Ta$_4$AuGa in No. 97 by MACE-MPA-0 (machine-learned potential) => formation energy from the elements -0.06 eV per atom
VPdAu in No. 47, 1 + 1 superlattice by DFT (PBEsol) => average volume per atom 14.6 Å³ per atom